CaAg2Se2 (space group P-3m1) by HSEsol → electron effective mass 0.14 electron masses
RbCsPdC2 (space group P3m1, trigonal) by r²SCAN → electron effective mass 0.52 electron masses
KAgO2 (space group C2/m) by PBEsol+D3 (remark: doubtful: it relaxed to a cell whose proportions differ from the given one's by over 8%) → electron effective mass 0.88 electron masses
RbKAuBi (space group Ama2) by mBEEF → electron effective mass 0.24 electron masses
MgZn3Si4O12 (space group C2) by r²SCAN → electron effective mass 0.48 electron masses
ZrSn2GeO8 (space group I-4, tetragonal) by r²SCAN → electron effective mass 0.31 electron masses
C2Br4S2 (space group P21/c, monoclinic) by HSE06+D3(BJ) → electron effective mass 1.96 electron masses
K2Ca2AsP (space group P-4m2, tetragonal) by TASK (remark: doubtful) → electron effective mass 0.83 electron masses
Hf2SnSiO8 (space group Cmm2, orthorhombic) by r²SCAN → electron effective mass 0.64 electron masses
Mg2SiGeO6 (space group C2/m, monoclinic) by rSCAN → electron effective mass 0.38 electron masses
Li3PSSe3 (space group Cm, monoclinic) by r²SCAN (remark: doubtful) → electron effective mass 1.11 electron masses
BaC2N2Se2 (space group C2/c) by PBEsol (remark: doubtful) → electron effective mass 1.66 electron masses
Ti3N4 (space group C2/m, monoclinic) by PBEsol (remark: doubtful: the gap is so narrow that the bands may be inverted) → electron effective mass 0.48 electron masses
FrCsPb2F6 (space group Fm-3m, cubic) by MS-PBEl → electron effective mass 0.44 electron masses
Ag2HgBr2I2 (space group P1, triclinic) by GFN1-xTB (tight binding) → electron effective mass 0.42 electron masses
BiNbO4 (space group P2/c) by PBEsol → electron effective mass 1.05 electron masses
MgLa2SiO6 (space group R-3, rhombohedral) by LDA+U → electron effective mass 0.88 electron masses
BaSrMo2O8 (space group I-4m2, tetragonal) by LDA+U → electron effective mass 1.03 electron masses
half-Heusler HfRhAs by MS2 → electron effective mass 0.21 electron masses
Li3AuCl4 (space group R3m, rhombohedral) by PBEsol → electron effective mass 0.60 electron masses
MgZn3Se3Te (space group Cm) by PBEsol → electron effective mass 0.11 electron masses
B2SiGe3P2 (space group C2) by r²SCAN → electron effective mass 0.32 electron masses
KBrF2 (space group P63/mmc, hexagonal) by r²SCAN → electron effective mass 1.08 electron masses
Ga3BP4 (space group Amm2) by r²SCAN → electron effective mass 0.36 electron masses